Simulation summary

* low-density amorphous structure of InGaZnO₄ at 5.53 grams per cubic centimetre, Zn atom (bonded to 4 O; 3.97 Å from the defect) at interstitial H (charge -1; as H on metal; nearest metals Zn at 1.7 Å, In at 1.9 Å, Zn at 2.9 Å, In at 2.9 Å and In at 3.4 Å): r2SCAN meta-GGA (remark: such values missed their lab check; a learned potential made the glass; usually not the lowest form at this charge) ⁶⁷Zn quadrupole coupling C_Q (eQV_zz/h) -21.9 MHz, EFG asymmetry parameter η 0.80